Computed values

ZrSnPtS4Se2 in Cm by r²SCAN+rVV10 → theoretical density 5.464 g/cc, average nearest-neighbour interatomic distance 2.496 Å, lattice parameter a 13.61 Å, b lattice parameter 3.667 Å, c lattice constant 8.915 Å, lattice angle β of the conventional cell 109.2 deg
Al2ScPd3 in P4/mmm by r2SCAN meta-GGA → theoretical density 7.537 g/cc, average nearest-neighbour interatomic distance 2.661 Å, lattice parameter a 3.064 Å, c lattice constant 9.817 Å, average nearest-neighbor distance at the 14-coordinate Al site 2.838 Å
VGe2 in Fddd by r2SCAN meta-GGA → theoretical density 7.482 g/cc, average nearest-neighbour interatomic distance 2.549 Å, lattice parameter a 4.790 Å, b lattice parameter 8.484 Å, c lattice constant 8.572 Å, average nearest-neighbor distance at the 14-coordinate V site 2.857 Å
LiRhIn2 in Fm-3m by r2SCAN meta-GGA → theoretical density 8.348 g/cc, average nearest-neighbour interatomic distance 2.799 Å, lattice parameter a 6.464 Å, average nearest-neighbor distance at the 8-coordinate Rh site 2.799 Å
CsPbI3 in I4/mcm by HSE06 hybrid DFT → theoretical density 4.811 g/cc, average nearest-neighbour interatomic distance 3.361 Å, lattice parameter a 8.790 Å, c lattice constant 12.88 Å, average nearest-neighbor distance at the 2-coordinate I site 3.211 Å
Sn8S3Se4Te in R3m by r2SCAN meta-GGA → theoretical density 5.636 g/cc, average nearest-neighbour interatomic distance 2.856 Å, lattice parameter a 4.213 Å, c lattice constant 85.62 Å, avg. 1NN shell distance (Sn site) 3.000 Å
Sn4TeSeS6 in R3m by HSE06 hybrid DFT → theoretical density 4.775 g/cc, average nearest-neighbour interatomic distance 2.611 Å, lattice parameter a 7.651 Å, c lattice constant 17.98 Å, average distance between Se and its 3 nearest neighbours 2.704 Å, average distance between Te and its 3 nearest neighbours 2.866 Å
Ga2CO in I-42d by HSE06 hybrid DFT → theoretical density 5.716 g/cc, average nearest-neighbour interatomic distance 1.969 Å, lattice parameter a 4.551 Å, c lattice constant 9.394 Å, average nearest-neighbor distance at the 4-coordinate Ga site 1.993 Å
NiPtSi4 in P4/mmm by r2SCAN meta-GGA → theoretical density 6.977 g/cc, average nearest-neighbour interatomic distance 2.381 Å, average distance between Ni and its 8 nearest neighbours 2.361 Å, average distance between Pt and its 8 nearest neighbours 2.479 Å
ordered Ga0.25Al0.75Sb in Cm by r2SCAN meta-GGA → theoretical density 4.502 g/cc, average nearest-neighbour interatomic distance 2.668 Å, lattice parameter a 16.20 Å, b lattice parameter 4.354 Å, c lattice constant 7.531 Å, lattice angle β of the conventional cell 117.7 deg
MgAgPdAu in Pmmm by r2SCAN meta-GGA → theoretical density 11.04 g/cc, average nearest-neighbour interatomic distance 2.831 Å, lattice parameter a 3.942 Å, b lattice parameter 4.064 Å, c lattice constant 4.088 Å, average nearest-neighbor distance at the 12-coordinate Ag site 2.851 Å
Hf2Pt3 in I4/mmm by DFT (PBEsol) → theoretical density 18.09 g/cc, average nearest-neighbour interatomic distance 2.753 Å, lattice parameter a 3.447 Å, c lattice constant 14.56 Å, average nearest-neighbor distance at the 12-coordinate Hf site 2.963 Å
AgNb2B6 in P6/mmm by r2SCAN meta-GGA → theoretical density 6.899 g/cc, average nearest-neighbour interatomic distance 1.999 Å, lattice parameter a 5.359 Å, c lattice constant 3.469 Å, average nearest-neighbor distance at the 12-coordinate Ag site 2.502 Å
LaP2O4I in P4/mmm by r2SCAN meta-GGA → theoretical density 5.134 g/cc, average nearest-neighbour interatomic distance 2.215 Å, lattice parameter a 3.639 Å, c lattice constant 9.567 Å, average nearest-neighbor distance at the 4-coordinate P site 1.955 Å
MgZnSi2Sb4 in I-4 by DFT (PBEsol) → theoretical density 4.614 g/cc, average nearest-neighbour interatomic distance 2.614 Å, lattice parameter a 6.180 Å, c lattice constant 11.93 Å, average nearest-neighbor distance at the 4-coordinate Zn site 2.646 Å
Pt3IrSi2 in Cm by r2SCAN meta-GGA → theoretical density 15.26 g/cc, average nearest-neighbour interatomic distance 2.436 Å, lattice parameter a 6.935 Å, b lattice parameter 4.004 Å, c lattice constant 6.930 Å, lattice angle β of the conventional cell 109.5 deg